{"compound": "SrPbPBr", "space_group": "No. 25", "method": "LAK", "hole mass (harmonic mean over directions) [m_e]": 1.113}
{"compound": "NaH6SO6F", "space_group": "R3", "method": "PBE", "hole mass (harmonic mean over directions) [m_e]": 4.828}
{"compound": "Pb2HfTiO6", "space_group": "P4/mmm", "method": "PBEsol", "hole mass (harmonic mean over directions) [m_e]": 0.427}
{"compound": "Al4TeSe2S", "space_group": "No. 156", "system": "at the lattice parameters of Ga4TeSe2S", "method": "PBEsol+D3(BJ)", "hole mass (harmonic mean over directions) [m_e]": 0.318}
{"compound": "TiSi2N4", "space_group": "No. 6", "system": "pressurized to 10 GPa", "method": "PBEsol", "remark": "doubtful", "hole mass (harmonic mean over directions) [m_e]": 1.316}
{"compound": "MoWTe4", "space_group": "C2/m", "system": "+3.6% uniaxial strain along [010]", "method": "LDA", "hole mass (harmonic mean over directions) [m_e]": 1.192}
{"compound": "alpha-quartz SiO2", "system": "(0001)-plane biaxial strain: -1%", "method": "r2SCAN", "remark": "doubtful", "hole mass (harmonic mean over directions) [m_e]": 3.309}
{"compound": "Rb2TeCl3Br3", "space_group": "No. 160", "system": "uniaxial [11-20] strain of +4.5%", "method": "LAK", "hole mass (harmonic mean over directions) [m_e]": 1.579}